Calculations on a bilayer of α-In2Se3 (fourfold side up) on α-In2Se3 (fourfold side down) in AbBcA BaCcB stacking (sites lettered from the bottom, anions in capitals, doped by two symmetric gates, carriers at 300 K, atoms held fixed, steps are vacuum above minus below, each extrapolated to the plane midway between the outermost atoms) with rev-vdW-DF2 (remark: the same calculation in r2SCAN+rVV10 missed its lab check) yield a ΔV at n$_h$ = 3×10¹³ cm⁻² of 20.7 mV, a ΔV at n$_h$ = 1×10¹³ cm⁻² of 26.8 mV, a ΔV at n$_h$ = 0.3×10¹³ cm⁻² of 30.2 mV, an electrostatic potential difference across the undoped stack of 32.0 mV, a potential step at an n-type carrier density of 0.3×10¹³ cm⁻² of 30.9 mV and a potential step at an n-type carrier density of 1×10¹³ cm⁻² of 27.8 mV.

Calculations on a Cl atom (in AlCl2; bonded to Al; Cl-Al 2.12 Å) of reacted AlCl3 (split into AlCl2 (on O) and Cl (on Mo)) on Mo(110) with one threefold-site O atom per two top-layer Mo atoms (2×1 periodicity) (coverage = 0.89/nm2) with RPBE ΔSCF on r²SCAN+rVV10 geometries (remark: not checked against measurements; other products may be lower) yield a Cl 2p3/2 CLS vs. Al-bonded Cl in gas-phase AlCl$_3$ (WF of the adsorbate-free surface added) of -2.43 eV.

Calculations on Zr$_{Si}$-O$_{i}$ in α-quartz SiO$_2$ (charge +2, spin 1, about C1 symmetry, nucleus: O with 2 Si at 1.57 to 1.65 Å, 3.31 Å from the atom with the most spin) with hybrid DFT (HSE06) yield a l = 1 component of the spin population in the atom's PAW sphere of 0.011 electrons.

Calculations on one CH4 molecule in methyl-terminated OSG (SiCOH) with Me/Si = 1.0 (Si$_{22}$C$_{22}$O$_{33}$H$_{66}$ cell) (lowest-energy interstitial site of one cell, centre 2.07 Å from the nearest pristine host atom, shortest nonbonded contact H···H 2.50 Å) with r²SCAN on r²SCAN+rVV10 geometries (remark: not checked against measurements; the glass is a bond-switching model) yield an incorporation energy relative to the isolated gas species (negative if bound) of -0.04 eV.